{"formula": "bare Mo(110) versus α-cristobalite SiO2(101) with 4.9 Si-H per nm²", "case": "initial uptake of MoCl5 after the inhibitor (dimethylamino)trimethylsilane (100 Pa; a full layer wherever it stays), at 10 Pa precursor", "xc": "transition-state theory on optB88-vdW//r²SCAN+rVV10 (no better than guessing on published processes)", "remark": "r2SCAN+rVV10 missed its lab check on sticking probabilities; first steps on ideal surfaces, not a film's selectivity; the limits are for a further step that takes 1 s or no time; this approach missed its lab check on selectivity; uptake on Mo(110) may be too high", "lower limit of log10 of the uptake rate on Mo(110) over that on H-terminated cristobalite (250 °C)": 8.5, "lower limit of log10 of the uptake rate on Mo(110) over that on H-terminated cristobalite (400 °C)": 7.6, "lower limit of log10 of the uptake rate on Mo(110) over that on H-terminated cristobalite (550 °C)": 7, "upper limit of log10 of the uptake rate on Mo(110) over that on H-terminated cristobalite (250 °C)": 13.1, "upper limit of log10 of the uptake rate on Mo(110) over that on H-terminated cristobalite (400 °C)": 11.3, "upper limit of log10 of the uptake rate on Mo(110) over that on H-terminated cristobalite (550 °C)": 10.0}